Simulation summary

PET-OMat-S (machine-learned potential) run on Cd4MgSeTe4 (#44) (remark: without LO-TO splitting) finished: top zone-centre optical mode = 263 cm-1
GGA-PBEsol run on Y3PBi2 (P-3m1) finished: ΔEf = -1.17 eV/atom
HSE06+D3(BJ) run on Hf2Se3Te (#156), -1.5% uniaxial deformation along [1-100] finished: average DOS within approximately ±0.2 eV of the Fermi level = 0.125 states/eV per atom, strain-induced change in total energy = 1.882 meV/atom, stress along the uniaxial loading direction (positive for tension) = -1.683 GPa
BLYP run on CuNi2Sn (#119) finished: average DOS within approximately ±0.2 eV of the Fermi level = 0.683 states/eV per atom, average vF = 4.815 10⁵ m/s